Crystal  Case  Functional  Remark  Average magnitude of C_Q(⁶⁷Zn) over 24 such Zn sites [MHz]  Smallest absolute ⁶⁷Zn NQCC (C_Q) of 24 sites with Zn in that position [MHz]  24-site maximum of the magnitude of C_Q = eQV_zz/h for Zn-67 where the atom in question is Zn [MHz]  Site-to-site variation in the absolute ⁶⁷Zn quadrupole coupling constant C_Q (1σ, 24 zinc sites) [MHz]  Mean ⁶⁷Zn abs(C_Q), 17 sites bonded to 3 O [MHz]  Mean ⁶⁷Zn abs(C_Q), 7 sites bonded to 4 O [MHz]
amorphous InGaZnO_x (In/Ga/Zn molar ratio 1/3/6)  metal atom (of those within 4 Å) whose 1s level changes most at an O vacancy (charge +2)  HSE06 on r2SCAN geometries  such values missed their lab check; a learned potential made the glass; some sites aren't minima in HSE06; some sites include a lasting rearrangement of the glass  45.1  13.1  59.2  14.4  53.3  25.3